DFT results

AgCu2AsTe4 (#121) was studied in r2SCAN+SOC (remark: doubtful: it includes the strain energy of another functional's geometry), where its formation energy per atom equals -0.05 eV per atom.
MgPbSn2Te4 (#10) (+3% (001) biaxial strain) was studied in GGA-PBEsol, where its atomic volume equals 31.3 Å3/atom.
RuGe2 (#12) (+1% [100] uniaxial strain) was studied in HSE (remark: doubtful), where its calculated band gap Eg equals 0.31 eV.
BaAlGaSe4 (#40) was studied in HSE06+BSE, where its refractive index at 589 nm including excitonic effects equals 2.526.